Computed values

[r2SCAN] InGaZnO₄ quenched into the amorphous state at 270 K ps⁻¹, hydroxyl's H at interstitial H (charge +1) (remark: such values missed their lab check, which had only other elements; a learned potential made the glass; some sites include a lasting rearrangement of the glass): size of the quadrupole coupling C_Q of ²H (mean over the 6 sites where its O is bonded to 1 In, 1 Ga and 1 Zn) = 0.235 MHz, absolute ²H quadrupole coupling constant C_Q, averaged over the 5 sites where the attached O is coordinated by 1 In and 2 Zn = 0.244 MHz